Calculated properties

1. GeAs2Te4 in R-3m, Ti on the Ge site (TiGe), 1/4 substitution: r²SCAN+rVV10 (remark: doubtful: the moment doesn't fit the electron count, so bands are partly filled on this k-mesh) M_tot per cell 1.56 Bohr magnetons, highest spin magnetic moment among all atomic sites 1.185 Bohr magnetons
2. vanadium nitride (VN) in I41md, Mn on the vanadium site (Mn_V), 1/18 substitution: DFT (LDA) (remark: doubtful: the moment doesn't fit the electron count, so bands are partly filled on this k-mesh) M_tot per cell 1.617 Bohr magnetons, highest spin magnetic moment among all atomic sites 1.135 Bohr magnetons
3. MnN2Cl2 in C2/m, neutral Cl-on-N antisite defect (ClN), 35-atom supercell: MS0 (remark: not the ground state) M_tot per cell 37 Bohr magnetons, highest spin magnetic moment among all atomic sites 4.561 Bohr magnetons
4. chalcopyrite silver indium selenide, W on the In site (WIn), 1/8 substitution: DFT-PBEsol (remark: doubtful) M_tot per cell 1.074 Bohr magnetons, highest spin magnetic moment among all atomic sites 0.588 Bohr magnetons
5. BaGa2B2O7 in Cmcm, neutral Ga vacancy, 24-atom cell: DFT-r2SCAN M_tot per cell 3 Bohr magnetons, highest spin magnetic moment among all atomic sites 0.698 Bohr magnetons
6. Ga4Al4Te3Se5 in P3m1, Sb on the Se site (SbSe) (site 2 of 5), 1/20 substitution: r²SCAN+D3(BJ) M_tot per cell 1 Bohr magnetons, highest spin magnetic moment among all atomic sites 0.181 Bohr magnetons
7. Y3AlO6 in R-3, neutral Li interstitial, 40-atom cell: r²SCAN+D3(BJ) (remark: doubtful) M_tot per cell 0.407 Bohr magnetons, highest spin magnetic moment among all atomic sites 0.011 Bohr magnetons
8. CaMgSc4O8 in R3m, Cd on the Sc site (CdSc) (4-fold site), 1/16 substitution: MS1 M_tot per cell 1 Bohr magnetons, highest spin magnetic moment among all atomic sites 0.129 Bohr magnetons